Calculated properties

When gaseous SiH3(CH2SiMe3)⁺ (doublet, cation of: (trimethylsilylmethyl)silane) is calculated with ωB97X-D3(BJ), the largest H-Si-H angle (at the central atom) is 114 degrees.